First-principles data

[PBE0-D3(BJ)/SMD//B3LYP-D4 with 12 explicit outer waters] [Ru(NH3)2(H2O)4]²⁺ + NH3 ⇌ [Ru(NH3)3(H2O)3]²⁺ + H2O in water (remark: the same calculation in ωB97M-V/SMD missed its lab check; the method's mean absolute error on like measurements is 2.2 log units): lg K for complex formation at 25 °C = 7.4
[r²SCAN ΔSCF on HSE06 geometries] Al2O3-covered 4H-SiC(0001), Al atom (bonded to 5 O at 1.79 to 2.15 Å; 2.0 Å into the amorphous Al2O3 from the interface at the Si face (0001) of 4H-SiC) in a stack (remark: atoms' shifts narrowly missed their lab check; one small model of the interface; the frozen core made Al's shifts 12% off in test molecules): Al 2p binding energy shift relative to the average inside the amorphous Al2O3 = -0.63 eV
[HSE06 on r²SCAN geometries] ZnO (#186), lithium interstitial at the I_2 intrinsic stacking fault on the (0001) plane, charge +1 (remark: not checked against measurements): minimum segregation energy over sites in the planar fault, for the side of the polar fault on which the defect has the lower energy, negative if bound to the fault = -0.274 eV
[PBEsol (partly with r²SCAN force constants) + T-matrix and Boltzmann transport] wurtzite GaN (#186), O_i, charge -2, no free-carrier scattering, 1e20 defects/cm³ (remark: the same calculation in r2SCAN missed its lab check on dopants that give free carriers; the defect's scattering is probably a little low): mode-averaged phonon-defect scattering rate at 1 THz with only the interatomic force constants (IFCs) perturbed = 0.29 ns⁻¹, mode-averaged phonon-defect scattering rate at 1.5 THz with only the interatomic force constants (IFCs) perturbed = 1.5 ns⁻¹, mode-averaged phonon-defect scattering rate at 2 THz with only the interatomic force constants (IFCs) perturbed = 5.5 ns⁻¹, mode-averaged phonon-defect scattering rate at 3 THz with only the interatomic force constants (IFCs) perturbed = 52 ns⁻¹, mode-averaged phonon-defect scattering rate at 4 THz with only the interatomic force constants (IFCs) perturbed = 83 ns⁻¹, mode-averaged phonon-defect scattering rate at 6 THz with only the interatomic force constants (IFCs) perturbed = 73 ns⁻¹
[harmonic transition-state theory on r²SCAN+rVV10//rev-vdW-DF2] cyclo[CH(CH3)CH2CH2CH2CH2]* → cyclo[C(CH3)CH2CH2CH2CH2]* + H* on Ru(0001) (remark: the same calculation in rev-vdW-DF2 missed its lab check on barriers): decadic logarithm of the forward rate coefficient in s⁻¹ at 200 °C = 5.9, decadic logarithm of the forward rate coefficient in s⁻¹ at 300 °C = 7.0, decadic logarithm of the forward rate coefficient in s⁻¹ at 400 °C = 7.8, log10 of the reverse rate constant in s⁻¹ at 300 °C, per site at unit coverages = 5.6, common logarithm of the reaction probability per molecule striking the surface from the gas at 300 °C = -1.3
[B2GP-PLYP-D3(BJ)//ωB97X-D3(BJ)] gas-phase dissociative ionization e⁻ + WOF4(NHMe2) → WF4(NHMe2) + O⁺ + 2 e⁻ (remark: not checked against measurements): thermochemical reaction threshold ΔE(0 K) = 21.13 eV
[transition-state theory on rev-vdW-DF2//r²SCAN+rVV10] clean GaN(10-10) surface, reaction Si (adatom) + Ga (top layer) → Si (top layer) + Ga (adatom) (an adatom's exchange into the top layer), 1.32 nm² cell (remark: not checked against measurements): common logarithm of the reaction rate constant over the barrier (s⁻¹) at T = 700 °C = 7.5, common logarithm of the reaction rate constant over the barrier (s⁻¹) at T = 900 °C = 8.2, common logarithm of the reaction rate constant over the barrier (s⁻¹) at T = 1100 °C = 8.7
[harmonic transition-state theory on r²SCAN+rVV10//rev-vdW-DF2] the reaction Ti(NH3)F2* → Ti(NH2)(HF)F* on N/Ti-terminated TiN(100) (remark: the same calculation in rev-vdW-DF2 missed its lab check on barriers; probably too high; only an estimate, as no saddle converged): decadic logarithm of the forward rate coefficient in s⁻¹ at 200 °C = -9.8, decadic logarithm of the forward rate coefficient in s⁻¹ at 300 °C = -5.7, decadic logarithm of the forward rate coefficient in s⁻¹ at 400 °C = -2.8, 300 °C reverse rate constant, log10(k/s⁻¹) = 6.8
[rev-vdW-DF2] reaction Al(Me-amd)(CH3)* → Al(CH3)* + Me-amd* on Ni(111), Me-amd: N,N'-dimethylacetamidinate: Al-N bond length in the transition state (breaking bond) = 2.65 Å, magnitude of the TS imaginary frequency with the slab atoms held fixed = 105 cm⁻¹, q_Bader(ads) at the TS = 0.65 e, ZPE(TS) − ZPE(reactant state) = 0.00 eV
[HSE06 on r²SCAN geometries] amorphous In-Zn oxide (In:Zn = 1:3), Zn atom (bonded to 4 O at 1.92 to 2.07 Å), defect-free, quenched sample 1 (remark: such values missed their lab check; a learned potential made the glass): ⁶⁷Zn quadrupolar coupling constant C_Q = -20.7 MHz
[DFT-r2SCAN] Ge (Fd-3m), in compression along [100], other stresses relaxed: transverse strain along [010] at 12% compressive strain = 4.2 %, transverse strain along [010] at 14% compressive strain = 5.1 %, transverse strain along [010] at 16% compressive strain = 6.1 %, transverse strain along [010] at 18% compressive strain = 7.0 %, transverse strain along [010] at 20% compressive strain = 8.1 %, transverse strain along [010] at 22% compressive strain = 9.1 %
[DFT-HSE06] wurtzite Al0.75Sc0.25N with 12.5% Zn on the cation sublattice compensated by V_N on 4.17% of N sites, stress-free, one quasi-random Al30Sc12Zn6N46 cell (remark: the same calculation in r2SCAN+rVV10 missed its lab check): ε_xx^∞ (x ⊥ c) = 4.78, ε∞ (E ∥ c) = 5.01
[RPBE] O_i at the asymmetric Σ27 GB of fcc Cu, (1 -4 1)/(-11 -4 5), θ = 35.4°, site ranked 1 of 91 from the most stable by a learned potential, 1.23 solute atoms per nm² (remark: not checked against measurements): segregation energy vs. lowest-energy bulk site in Cu (E_seg < 0: bound) = -1.12 eV
[DFT-r2SCAN] Al (#225), substitutional Mn-Mn pair on Al sites, 108-site supercell, 2.86 Å apart, on lattice sites 2.82 Å apart, sharing 4 host neighbours, parallel moments: Mn magnetic moment = 3.26 μ_B
[ωB97M-V/SMD//B3LYP-D4 with no outer waters] neutral complex [WOF(OH)2(H2O)2] in water, distorted octahedral, doublet: HOMO energy level (E_HOMO) = -7.858 eV, lowest unoccupied molecular orbital (LUMO) energy (state may be diffuse) = 0.625 eV, implicit-solvent free energy of solvation = -201.3 kJ mol⁻¹, dipole moment μ = 14.94 D
[TASK] V_O defect in the interface region of a-HfO2 on a-In2O3, 5.3 Å into the amorphous In2O3 from interface 2, at a site bonded to 4 In (remark: one site in one model; shallow levels aren't counted; the defect moves or rebonds away from this site; a lower structure may be missing): lowest-formation-energy charge state across the whole amorphous In2O3 band gap = 2 e